{"compound": "Si0.5Ge0.5(100)-(2×1), with one H on each dimer atom", "system": "surface Si atom (bonded to H, Si and 2 Ge; 0.1 Å below the surface's top heavy atom; one of 2 alike)", "method": "r2SCAN on r2SCAN+rVV10 geometries", "remark": "one random arrangement of the alloy", "net Bader charge of the silicon atom in the ground state [e]": 0.84, "Q_Bader of Si (final state, incl. core-hole charge) [e]": -0.29}
{"compound": "Cl-covered Si(100)-p(2×1) with all dimers doubly occupied (one Cl per dimer Si)", "system": "surface Si atom (bonded to Cl and 2 Si, and to F of the adsorbate; 2.0 Å below the adsorbate-free surface's top heavy atom; one of 2 alike) beside reacted XeF2 (split into Xe (with no bond to the surface) and 2 × F (on Si)), 0.85 nm⁻² coverage", "method": "r2SCAN on r2SCAN+rVV10 geometries", "remark": "other products may be lower", "net Bader charge of the silicon atom in the ground state [e]": 1.43, "Q_Bader of Si (final state, incl. core-hole charge) [e]": 0.61}